We ran r²SCAN on CdCr₂SeS₃ [Imm2] and found that its Cr–S nearest-neighbor distance is 2.42 angstrom, its Cd–S nearest-neighbor distance is 2.47 angstrom and its Cr–Se nearest-neighbor distance is 2.52 angstrom. When Ba₂LaInSe₅ [Cmc2₁] is calculated with r2SCAN+rVV10, the elastic constant C44 is 18.5 GPa, the elastic constant C55 is 33.1 GPa and the elastic constant C66 is 23.7 GPa. We ran r²SCAN on Mg3ZnGa3 [C2/m] and found that its unscreened Drude plasma energy is 5.36 eV, its minimum unscreened plasma energy over polarizations is 4.28 eV, its energy of the lowest-lying plasmon is 13.07 eV, its percentage of solar radiation absorbed by an opaque slab is 31 %, its daylight transmission at 10 nm thickness is 11 % and its width of the photon-energy range with hyperbolic dispersion is 0.00 eV. When BaZnAl [Cmcm] is calculated with r2SCAN+rVV10, the mean Bader effective charge QB of Ba is 1.02 e, the mean Bader effective charge QB of Zn is -1.63 e and the mean Bader effective charge QB of Al is 0.60 e. When NbV₄Mn₅ [P4/mmm] is calculated with r²SCAN, the elastic constant C11 is 220 GPa, the elastic constant C12 is 48.5 GPa, the elastic constant C13 is 51.1 GPa, the elastic constant C33 is 197 GPa, the elastic constant C44 is 83.7 GPa and the elastic constant C66 is 67.9 GPa. When SrLaSi₃ [Cmcm] is calculated with r²SCAN, the average volume per atom is 24 Å³ per atom. When K₃HgZn₂F₉ [P-3m1] is calculated with r²SCAN, the electron effective mass in the ab plane is 0.52 m0 and the electron effective mass along c is 0.59 m0. We ran r²SCAN on Na₂Ni₂ZrS₄ [P-1] and found that its average Bader volume per Na atom is 9.4 Å^3, its average Bader volume per Ni atom is 12.1 Å^3, its average Bader volume per Zr atom is 12.4 Å^3 and its average Bader volume per S atom is 26.7 Å^3. When La3AgO6 [P2/m] is calculated with r²SCAN, the elastic constant C11 is 196 GPa, the elastic constant C12 is 92.9 GPa, the elastic constant C13 is 101 GPa, the elastic constant C22 is 279 GPa, the elastic constant C23 is 55.6 GPa and the elastic constant C33 is 158 GPa. When NiRuCuGe [F-43m] is calculated with r²SCAN, the optical absorption per unit volume of a small spherical particle in water between 400 and 700 nm is 16 μm²/μm³ and the optical absorption per unit volume of a small spherical particle in water between 700 and 1350 nm is 5.4 μm²/μm³. We ran r²SCAN on La₂PtAg₃ [Pmm2] and found that its average volume per atom is 24 Å³ per atom. When RbCaPSe4 [P21/m] is calculated with r2SCAN+rVV10, the absolute value of eQV_zz/h at the calcium nucleus is 1.51 MHz, the highest ν_NQR(Ca) is 0.302 MHz, the Vzz(P) is -0.41 ×10²¹ V/m² and the EFG asymmetry (P) is 0.25. We ran r2SCAN+rVV10 shifted to the HSE06 gap on Ba₈SrSb₆ [R-3] and found that its RI at 589 nm (polarization ⊥ c) is 3.27 and its RI at 589 nm (along c) is 3.24. When Ag₂PbMnF₈ [P2/m] is calculated with r2SCAN+U, the magnetic moment per atom is 0.0 Bohr magnetons per atom. We ran r2SCAN+rVV10 on InSiS₃ [P-31m] and found that its electron effective mass is 0.24 m0. We ran r²SCAN on AgAs3S5 [C2/m] and found that its valence-band separation Ev1 − Ev2 is 0.01 eV.